Q: What does r²SCAN give for Ti substituting for Ta in KLa2TaO6 [R3] (1 in 4)?
A: The ΔE_sub is 2.61 eV.

Q: What does r2SCAN+D3(BJ) give for Sb_S in monoclinic AsS [C2/m] (sublattice concentration 1/24)?
A: The ΔE_sub is 0.91 eV.